[HSE06] tetragonal C10H6CuN4NiS4 in P4_2/mmc: theoretical smallest direct gap = 1.61 eV
[r2SCAN] monoclinic Ir2NbSn2Ta in Pm: theoretical smallest direct gap = 1.03 eV, theoretical energy gap including spin-orbit interaction = 0.90 eV
[HSE06] rhombohedral CsScTe2 in R-3m: theoretical smallest direct gap = 2.15 eV, theoretical energy gap including spin-orbit interaction = 1.21 eV, theoretical minimum direct band gap with spin-orbit coupling = 1.83 eV
[HSE06] orthorhombic H7K3Os in Fmm2: theoretical smallest direct gap = 4.06 eV, theoretical energy gap including spin-orbit interaction = 3.89 eV, theoretical minimum direct band gap with spin-orbit coupling = 3.89 eV